With DFT-HSE06, we obtain for Al2AsIn2N3 in #25 (remark: without LO-TO splitting) a highest zone-center phonon frequency of 620 cm⁻¹.